Computed values

- cyclo[CCCH₂CH₂CCCH₂CH]_ad + O_ad → cyclo[CCCH₂CH₂CCCHCH]_ad + OH_ad on the (0001) surface of Ru: rev-vdW-DF2 C-H separation at the saddle point for the dissociating bond 1.49 Å, H-O bond length in the transition state (forming bond) 1.17 Å, ν_imag of the transition state (magnitude, slab frozen) 1414 cm⁻¹, net charge on the adsorbate at the saddle point (Bader partitioning) -1.71 e, ZPE difference between transition state and initial state -0.19 eV